Simulation summary

With r2SCAN meta-GGA, we obtain for the Sc3Ga4 (112) surface (Immm) a surface energy per unit area of 1.2 J/m^2.
Calculations on the ordered Mg0.5Zn0.5Se (100) surface (I-42d) with r2SCAN meta-GGA yield a surface energy per unit area of 0.7 J/m^2.
Calculations on the PrNi2Ge2 (116) surface (I4/mmm) (no spin) with r2SCAN meta-GGA yield a surface energy per unit area of 1.3 J/m^2.
Calculations on the ZrGa (110) surface (I4_1/amd) with r2SCAN meta-GGA yield a surface energy per unit area of 1.8 J/m^2.
Calculations on the Fe3Ge (111) surface (Fm-3m) with r2SCAN meta-GGA yield a surface energy per unit area of 1.9 J/m^2.
Calculations on the Sc2MgGa2 (201) surface (P4/mbm) with r2SCAN meta-GGA yield a surface energy per unit area of 1.2 J/m^2.
With r2SCAN meta-GGA, we obtain for the ZrNiAl (10-11) surface (P-62m) (no spin) a surface energy per unit area of 2.1 J/m^2.
With r2SCAN meta-GGA, we obtain for the (01-12) surface of SrGa2As2O7 (R32) a surface energy per unit area of 0.8 J/m^2.
With r2SCAN+rVV10, we obtain for the zinc-blende GaN (331) surface (F-43m) (remark: may be polar) a surface energy per unit area of 2.9 J/m^2.
With r2SCAN meta-GGA, we obtain for the Y2Ga7 (11-1) surface (C2/m) a surface energy per unit area of 0.9 J/m^2.
Calculations on the CuCdGaS3 (010) surface (Cm) with r2SCAN meta-GGA yield a surface energy per unit area of 0.4 J/m^2.
With r2SCAN meta-GGA, we obtain for the TiW (110) surface (Cmmm) a surface energy per unit area of 2.8 J/m^2.
Calculations on the Ta4Mo3Fe (112) surface (Pmmm) with r2SCAN meta-GGA yield a surface energy per unit area of 2.9 J/m^2.
With r2SCAN meta-GGA, we obtain for the Y5Pb3 (11-22) surface (P6_3/mcm) a surface energy per unit area of 1.0 J/m^2.
With r2SCAN meta-GGA, we obtain for the La3AlGe (131) surface (Fmmm) (remark: perhaps lowered by a distortion) a surface energy per unit area of 0.9 J/m^2.
With r2SCAN+rVV10, we obtain for the BiCuOTe (102) surface (P4/nmm) a surface energy per unit area of 0.5 J/m^2.
Calculations on the (013) surface of Bi4Se3S3 (Pmc21) with r2SCAN+D4 yield a surface energy per unit area of 0.3 J/m^2.
Calculations on the BaPbF4 (101) surface (P4/mmm) with r2SCAN meta-GGA yield a surface energy per unit area of 0.3 J/m^2.
With r2SCAN meta-GGA, we obtain for the L21 Fe2MnSi (110) surface a surface energy per unit area of 2.3 J/m^2.
Calculations on the NaNi4Cd8 (112) surface (I4/mmm) (no spin) with r2SCAN meta-GGA yield a surface energy per unit area of 1.0 J/m^2.
With r2SCAN meta-GGA, we obtain for the PrRh2Si2 (105) surface (I4/mmm) a surface energy per unit area of 1.6 J/m^2.
Calculations on the Ti6Ge2C (01-13) surface (P-3m1) with r2SCAN meta-GGA yield a surface energy per unit area of 1.9 J/m^2.
Calculations on the (331) surface of zinc-blende GaP (F-43m) with r2SCAN+rVV10 (remark: may be polar) yield a surface energy per unit area of 1.4 J/m^2. In experiments on GaP (zinc-blende, F-43m), the surface energy is 1.9 J/m² ((110) face).
Calculations on the Ti3V2Ge3 (11-22) surface (P6_3/mcm) with r2SCAN meta-GGA yield a surface energy per unit area of 2.0 J/m^2.